{"formula": "gaseous PdCpH", "case": "name: (cyclopentadienyl)hydridopalladium", "xc": "B2GP-PLYP-D3(BJ)//ωB97X-D3(BJ)", "remark": "not checked against measurements; lacks the spin-orbit correction", "anion vertical detachment energy [eV]": 2.18}